DFT-PBEsol run on a-SiO₂ with 4.1 surface OH sites per nm², band of the O-H stretch of hydrogen-bonded OH bonded to Si (2 modes per cell) at the reacting site before the step O-H* + O-MoOCl3* → (O)2MoOCl2* + HCl (earlier: MoOCl4 binds at O-H and loses Cl as HCl), computational cell 1.5 nm² in area (remark: such values missed their lab check in r2SCAN+rVV10; one small patch, and a learned potential made the glass) finished: intensity-weighted band center in the harmonic approximation = 3395 cm⁻¹